DFT results

* adsorbed CH<sub>3</sub>CHOH on Mo(110) with preadsorbed CH<sub>2</sub>CHCHCH<sub>2</sub> at 1.8 per nm², in-plane cell area 1.12 nm²: rev-vdW-DF2 (remark: this method missed its lab check on clean surfaces) formation energy (against CH4(g), H2O(g) and H2(g)) 1.22 eV, change in adsorption energy from the clean surface (positive if weaker) 0.24 eV
* Ru(cyclo[CCHCHCHCH]) adsorbed on Ru(10-15): optB88-vdW//rev-vdW-DF2 (remark: the same calculation in rev-vdW-DF2 missed its lab check) formation energy (against Ru(s), CH4(g) and H2(g)) 4.22 eV
* adsorbed O atom on O-precovered Rh(111), precoverage 9.9 × 10¹⁴ cm⁻², in-plane cell area 1.01 nm²: RPBE//rev-vdW-DF2 (remark: the same calculation in rev-vdW-DF2 missed its lab check on clean surfaces) formation energy (against H2O(g) and H2(g)) 2.10 eV, change in adsorption energy from the clean surface (positive if weaker) 1.49 eV
* F on O's site in amorphous InGaZnO4, at an O site originally bonded to Ga at 1.86 Å, Ga at 1.90 Å, Zn at 2.06 Å, In at 2.29 Å, Fermi level at the conduction band minimum, against ½F2 and ½O2: DD-PBE0 (remark: a learned potential made the glass; not checked against measurements; one site in one model) formation energy (charge +1) 0.00 eV